Simulation summary

[DFT-r2SCAN] PrPd₂O₄ [I4₁/a]: minimum Pd–O interatomic distance = 2.00 angstrom, minimum Pr–O interatomic distance = 2.45 angstrom
[r²SCAN+rVV10] CuN3 [I41/amd]: closest N–N contact distance = 1.18 angstrom, minimum Cu–N interatomic distance = 1.92 angstrom
[r²SCAN+U] BaMn₃(PO₄)₃ [Imma]: minimum P–O interatomic distance = 1.52 angstrom, minimum Mn–O interatomic distance = 1.97 angstrom, minimum Ba–O interatomic distance = 2.74 angstrom
[r²SCAN+rVV10] InSb₂Se₃ [P3̄m1]: minimum In–Se interatomic distance = 2.67 angstrom, minimum Sb–Se interatomic distance = 2.79 angstrom, closest Sb–Sb contact distance = 2.85 angstrom
[DFT-r2SCAN] RbIn(SeO₃)₂ [Pnma]: minimum Se–O interatomic distance = 1.70 angstrom, minimum In–O interatomic distance = 2.15 angstrom, minimum Rb–O interatomic distance = 2.99 angstrom
[DFT-r2SCAN] phenakite-type beryllium phosphorus nitride: minimum P–N interatomic distance = 1.62 angstrom, minimum Be–N interatomic distance = 1.72 angstrom
[DFT-r2SCAN] silver(II) disulfate [P1̄]: minimum S–O interatomic distance = 1.42 angstrom, minimum Ag–O interatomic distance = 2.15 angstrom
[DFT-r2SCAN] Gd₄TiO₄Se₄ [C2/m]: minimum Ti–O interatomic distance = 1.90 angstrom, minimum Gd–O interatomic distance = 2.25 angstrom, minimum Ti–Se interatomic distance = 2.64 angstrom, minimum Gd–Se interatomic distance = 3.04 angstrom